Simulation summary

Task: estimate the r2SCAN+SOC result for a (001)-oriented surface of Ti5Se4 (#87) (6.9 Å film) (remark: doubtful: it includes the strain energy of another functional's geometry).
Answer: surface energy 1.3 J/m²

Task: estimate the r²SCAN result for a (10-10)-oriented surface of VMoP2 (#164) (5.4 Å film).
Answer: surface energy 1.7 J/m²

Task: estimate the PBEsol result for a (010)-oriented surface of laurionite-type SrHOI (4.2 Å film).
Answer: surface energy 0.3 J/m²

Q: What does MACE-MPA-0 (machine-learned potential) give for a (010)-oriented surface of Cu2Ni3Sn2 (#8) (9.7 Å film)?
A: The surface energy is 1.0 J/m².

Q: What does r²SCAN give for a (10-10)-oriented surface of C14 NbCr2 (4.2 Å film)?
A: The surface energy is 3.2 J/m².

Task: estimate the PET-MAD-S 1.6 (machine-learned potential) result for a (100)-oriented surface of BeCu2Br4 (#121) (8.4 Å film).
Answer: surface energy 0.2 J/m²

Task: estimate the r2SCAN+SOC result for a (100)-oriented surface of Cu2GeS3 (#44) (3.7 Å film) (remark: doubtful: it includes the strain energy of another functional's geometry).
Answer: surface energy 0.4 J/m²

Task: estimate the HSE06 result for the (100) surface of K3OBr (P4/mbm) (14.5 Å film).
Answer: surface energy 0.3 J/m²

Q: What does optB88-vdW give for a (100)-oriented surface of In4SnTe5 (#139) (8.8 Å film) (remark: doubtful: it includes the strain energy of another functional's geometry)?
A: The surface energy is 0.3 J/m².

Q: What does PET-OMAD-S (machine-learned potential) give for the (110) surface of BaSrPdAg (F-43m) (16.2 Å film)?
A: The surface energy is 0.4 J/m².

Task: estimate the r2SCAN+SOC result for a (11-20)-oriented surface of GeSi6C (#160) (5.5 Å film).
Answer: surface energy 1.3 J/m²

Q: What does PBEsol give for a (110)-oriented surface of Sr4Mg5La (#123) (11.5 Å film)?
A: The surface energy is 0.6 J/m².

Q: What does HISS give for the (100) surface of SrPt2CuGa (I-4m2) (6.3 Å film) (remark: doubtful: it includes the strain energy of another functional's geometry)?
A: The surface energy is 1.0 J/m².

Task: estimate the SOGGA result for a (100)-oriented surface of Ti2IrGe2 (#128) (12.8 Å film) (remark: doubtful: it includes the strain energy of another functional's geometry).
Answer: surface energy 1.9 J/m²

Q: What does HSE06 give for a (110)-oriented surface of SrCaMgP2 (#36) (8.2 Å film)?
A: The surface energy is 1.1 J/m².

Q: What does r²SCAN give for a (001)-oriented surface of BaH4O2Br2 (#15) (11.4 Å film)?
A: The surface energy is 0.2 J/m².

Q: What does PBEsol give for the (110) surface of Mg4ZnGa (P4/mmm) (9.2 Å film)?
A: The surface energy is 0.8 J/m².

Task: estimate the r2SCAN+D4 result for a (100)-oriented surface of Au5Ag4 (#139) (13.0 Å film).
Answer: surface energy 1.4 J/m²

Task: estimate the HSE06 result for a (100)-oriented surface of La3Cu (#44) (3.6 Å film) (remark: doubtful: it includes the strain energy of another functional's geometry).
Answer: surface energy 0.9 J/m²

Task: estimate the AM05 result for the (100) surface of Ta2Co2Al (P4/mbm) (6.8 Å film) (remark: doubtful: it includes the strain energy of another functional's geometry).
Answer: surface energy 3.0 J/m²

Q: What does HSE06 give for a (11-20)-oriented surface of Mg2InN (#194) (8.0 Å film) (remark: doubtful: it includes the strain energy of another functional's geometry)?
A: The surface energy is 1.2 J/m².

Task: estimate the BEEF-vdW result for a (001)-oriented surface of KTcO3 (#11) (13.0 Å film) (remark: doubtful: it includes the strain energy of another functional's geometry).
Answer: surface energy 0.2 J/m²

Q: What does r2SCAN+rVV10 give for the (001) surface of CoNi2Sn4 (C2/m) (10.0 Å film) (remark: doubtful: it includes the strain energy of another functional's geometry)?
A: The surface energy is 1.1 J/m².

Task: estimate the PBEsol result for a (100)-oriented surface of BaTiNiAs2 (#119) (10.0 Å film) (remark: doubtful).
Answer: surface energy 1.3 J/m²